DFT results

32° ($\bar{3}$ $\bar{2}$ 3)/($\bar{1}$ $\bar{3}$ 8) asymmetric grain boundary in θ-CuAl$_2$ / r²SCAN (remark: may depend on the cell's size) / excess volume per area: 0.08 Å